{"formula": "Ca₄H₃F₅", "sg": "P4̄3m", "xc": "r2SCAN+rVV10", "remark": "doubtful: it includes the strain energy of another functional's geometry", "CaF₂–CaH₂ mixing energy (Fm3̄m endmembers as reference) [meV atom⁻¹]": 7.510}